Computed values

PET-OMat-S+D3(BJ) (machine-learned potential) gives ScBi3Se6 in R3m a bulk modulus B_0 of 35 GPa. DFT-PBEsol gives rhombohedral ordered Cd₀.₅Zn₀.₅Al₂O₄ in R3m, rhombohedral a bulk modulus B_0 of 189 GPa. DFT-PBEsol gives rhombohedral Zn₂AuLa in R3m, rhombohedral a bulk modulus B_0 of 76 GPa. DFT-PBEsol gives TiMoSi in Ima2 a bulk modulus B_0 of 201 GPa. SOGGA predicts that cubic InPtMg in F4̄3m, cubic has a bulk modulus B_0 of 96 GPa. DFT-r2SCAN predicts that Sn3Ge3Se4Te2 in Cm has a bulk modulus B_0 of 30 GPa. PET-OMat-S+D3(BJ) (machine-learned potential) gives rhombohedral SnPb₂Cd₂S₅ in R3m, rhombohedral a bulk modulus B_0 of 63 GPa. EAM (force field) gives trigonal Al₂Cu₃Ni in P3̄m1, trigonal a bulk modulus B_0 of 80 GPa. Stillinger-Weber (force field) predicts that tetragonal ordered HgS₀.₈Te₀.₂ in I4̄, tetragonal has a bulk modulus B_0 of 62 GPa. DFT-PBEsol predicts that monoclinic Nb₄W₅ in C2/m, monoclinic has a bulk modulus B_0 of 256 GPa. DFT-PBEsol gives Zr4CoAg in P4/mmm a bulk modulus B_0 of 121 GPa. PET-OMat-S (machine-learned potential) predicts that rhombohedral Mo₃V₃Sb₂ in R32, rhombohedral has a bulk modulus B_0 of 193 GPa. PET-OMat-S (machine-learned potential) gives tetragonal Al₅RuNbTi in P4/mmm, tetragonal a bulk modulus B_0 of 122 GPa. PET-MAD-S 1.6+D3(BJ) (machine-learned potential) gives tetragonal ordered Hg₀.₂Mg₀.₈S in I4̄m2, tetragonal a bulk modulus B_0 of 59 GPa. DFT-PBEsol gives ScIrAg6 in Fm-3m a bulk modulus B_0 of 136 GPa. DFT-PBEsol predicts that monoclinic InZnBa in C2/m, monoclinic has a bulk modulus B_0 of 31 GPa. PET-OMat-S (machine-learned potential) gives hexagonal Ni₅Mo in P6̄2m, hexagonal a bulk modulus B_0 of 216 GPa. DFT-PBEsol gives trigonal Al₃Cu₄Ir in P3m1, trigonal a bulk modulus B_0 of 147 GPa. DFT-r2SCAN gives LaAl in Pm-3m a bulk modulus B_0 of 52 GPa. PET-OMAD-S (machine-learned potential) predicts that tetragonal GaCd₂AgTe₄ in I4̄2m, tetragonal has a bulk modulus B_0 of 44 GPa. PET-OMAD-S (machine-learned potential) gives cubic RhAsSe in P2₁3, cubic a bulk modulus B_0 of 135 GPa. DFT-PBEsol predicts that monoclinic CdAg₂SiSe₃Te in Cm, monoclinic has a bulk modulus B_0 of 52 GPa. DFT-HSE06 gives tetragonal Al₂ZnMo in I4̄m2, tetragonal a bulk modulus B_0 of 150 GPa. DFT-PBEsol gives rhombohedral ordered Mg₀.₂₅Hg₀.₇₅S₀.₅Te₀.₅ in R3m, rhombohedral a bulk modulus B_0 of 46 GPa. DFT-PBEsol gives rhombohedral CdCaSe₂ in R3̄m, rhombohedral a bulk modulus B_0 of 61 GPa. HISS predicts that monoclinic HfAgPO₅ in C2/c, monoclinic has a bulk modulus B_0 of 109 GPa. DFT-PBEsol predicts that TiWN in P31m has a bulk modulus B_0 of 293 GPa. DFT-PBEsol gives rhombohedral Sc₂PbGeO₆ in R3, rhombohedral a bulk modulus B_0 of 155 GPa. MACE-MPA-0 (machine-learned potential) gives cubic GaRhIrSc in F4̄3m, cubic a bulk modulus B_0 of 189 GPa. PET-OMAD-S+D3(BJ) (machine-learned potential) gives SrCa2NAs in P4/mmm a bulk modulus B_0 of 66 GPa. PET-OMat-S (machine-learned potential) predicts that cubic IrScMgGe in F4̄3m, cubic has a bulk modulus B_0 of 118 GPa. PET-OMat-S (machine-learned potential) predicts that orthorhombic Sr₂BaS₃ in Immm, orthorhombic has a bulk modulus B_0 of 38 GPa.